Simulation summary

We ran harmonic transition-state theory on r²SCAN+rVV10//rev-vdW-DF2 on the elementary step Mo(CO)₄* + * → Mo(CO)₃* + CO* on Mo(321) (remark: the same calculation in rev-vdW-DF2 missed its lab check on barriers) and found that its log10 k_fwd (s⁻¹) at 200 °C is 7.1, its log10 k_fwd (s⁻¹) at 300 °C is 8.0, its log10 k_fwd (s⁻¹) at 400 °C is 8.6 and its log10 of the reverse reaction rate per site in s⁻¹ at unit coverages and 300 °C is 2.4.
We ran harmonic transition-state theory on RPBE//rev-vdW-DF2 on the reaction Al(iPr-amd)Cl2* → Al(iPr-amd)Cl* + Cl* on Al/Co-terminated CoAl(110) (iPr-amd: N,N'-diisopropylacetamidinate) (remark: the program warned about an electronic state; the reactant is unbound in this method, so this means little) and found that its log10 k_fwd (s⁻¹) at 200 °C is 12.2, its log10 k_fwd (s⁻¹) at 300 °C is 12.3 and its log10 k_fwd (s⁻¹) at 400 °C is 12.4.
We ran harmonic transition-state theory on rev-vdW-DF2 on the reaction Mo(NH3)(Cp)* → Mo(NH2)(Cp)* + H* on Mo/N-terminated β-Mo2N(001) (remark: this method missed its lab check on barriers) and found that its log10 k_fwd (s⁻¹) at 200 °C is 12.1, its log10 k_fwd (s⁻¹) at 300 °C is 12.2, its log10 k_fwd (s⁻¹) at 400 °C is 12.2 and its log10 of the reverse reaction rate per site in s⁻¹ at unit coverages and 300 °C is -0.8.
When the elementary step CFCO* + * → CF* + CO* on Ru(0001) is calculated with harmonic transition-state theory on optB88-vdW//rev-vdW-DF2 (remark: the same calculation in rev-vdW-DF2 missed its lab check on barriers), the log10 k_fwd (s⁻¹) at 200 °C is 10.8, the log10 k_fwd (s⁻¹) at 300 °C is 11.3, the log10 k_fwd (s⁻¹) at 400 °C is 11.6 and the log10 of the reverse reaction rate per site in s⁻¹ at unit coverages and 300 °C is -1.8.
We ran harmonic transition-state theory on RPBE//rev-vdW-DF2 on CH₃CH₂CH₃(ads) → CH₃CH₂CH₂(ads) + H(ads) on the Cu(111) surface (remark: the reactant is unbound in this method, so this means little) and found that its log10 k_fwd (s⁻¹) at 200 °C is -5.7, its log10 k_fwd (s⁻¹) at 300 °C is -2.7 and its log10 k_fwd (s⁻¹) at 400 °C is -0.5.
We ran harmonic transition-state theory on rev-vdW-DF2 on CH₂CH(CH)O(ads) → CH₂CH(C)O(ads) + H(ads) on the Rh(211) surface (remark: this method missed its lab check on barriers) and found that its log10 k_fwd (s⁻¹) at 200 °C is 9.5, its log10 k_fwd (s⁻¹) at 300 °C is 10.2, its log10 k_fwd (s⁻¹) at 400 °C is 10.7 and its log10 of the reverse reaction rate per site in s⁻¹ at unit coverages and 300 °C is 4.8.
We ran harmonic transition-state theory on optB88-vdW//rev-vdW-DF2 on the reaction Mo(C6H6)2* → Mo(cyclo[CCHCHCHCHCH])(C6H6)* + H* on Si-terminated hexagonal MoSi2(10-11) (remark: the same calculation in rev-vdW-DF2 missed its lab check on barriers) and found that its log10 k_fwd (s⁻¹) at 200 °C is 0.4, its log10 k_fwd (s⁻¹) at 300 °C is 2.5, its log10 k_fwd (s⁻¹) at 400 °C is 3.9, its log10 of the reverse reaction rate per site in s⁻¹ at unit coverages and 300 °C is -11.4 and its log10 of the reactive sticking coefficient at 300 °C is -2.7.
When the CH₃CO* + O* → CH₂CO* + OH* step on the (211) surface of Ir is calculated with harmonic transition-state theory on rev-vdW-DF2 (remark: this method missed its lab check on barriers; the barrier may be too low, as DFT didn't follow the whole path), the log10 of the forward rate constant in s⁻¹ at 200 °C, per site at unit coverages is -4.4, the log10 of the forward rate constant in s⁻¹ at 300 °C, per site at unit coverages is -1.7, the log10 of the forward rate constant in s⁻¹ at 400 °C, per site at unit coverages is 0.3 and the log10 of the reverse reaction rate per site in s⁻¹ at unit coverages and 300 °C is 0.7.
We ran harmonic transition-state theory on r²SCAN+rVV10//rev-vdW-DF2 on the reaction CH3C(O)CHCCH2* → CH3CCHCCH2* + O* on Al/Sc-terminated Al3Sc(111) (remark: the same calculation in rev-vdW-DF2 missed its lab check on barriers) and found that its log10 k_fwd (s⁻¹) at 200 °C is 5.3, its log10 k_fwd (s⁻¹) at 300 °C is 6.5, its log10 k_fwd (s⁻¹) at 400 °C is 7.3, its log10 of the reverse reaction rate per site in s⁻¹ at unit coverages and 300 °C is -6.6 and its log10 of the reactive sticking coefficient at 300 °C is 0.0.
When the decomposition of surface-bound SiH₃SiH₂SiH₂ to surface-bound SiH₃SiH₂ and SiH₂ on silicon-terminated C54-TiSi₂(111) is calculated with harmonic transition-state theory on RPBE//rev-vdW-DF2, the log10 k_fwd (s⁻¹) at 200 °C is 8.1, the log10 k_fwd (s⁻¹) at 300 °C is 9.0, the log10 k_fwd (s⁻¹) at 400 °C is 9.7 and the log10 of the reverse reaction rate per site in s⁻¹ at unit coverages and 300 °C is 5.8.
When the splitting of adsorbed Al(CH₃CH(CH₂)CH₃)3Br into surface-bound Al(CH₃CH(CH₂)CH₃)3 and one bromine adatom on the aluminum-terminated (110) face of Al₃Ta is calculated with harmonic transition-state theory on rev-vdW-DF2 (remark: this method missed its lab check on barriers), the log10 k_fwd (s⁻¹) at 200 °C is 7.8, the log10 k_fwd (s⁻¹) at 300 °C is 8.6, the log10 k_fwd (s⁻¹) at 400 °C is 9.2 and the log10 of the reverse reaction rate per site in s⁻¹ at unit coverages and 300 °C is 9.0.
When the reaction Co(Cp)* → Co* + (Cp)* on Co/Si-terminated CoSi2(110) is calculated with harmonic transition-state theory on rev-vdW-DF2 (remark: this method missed its lab check on barriers), the log10 k_fwd (s⁻¹) at 200 °C is 10.0, the log10 k_fwd (s⁻¹) at 300 °C is 10.7, the log10 k_fwd (s⁻¹) at 400 °C is 11.2 and the log10 of the reverse reaction rate per site in s⁻¹ at unit coverages and 300 °C is 7.7.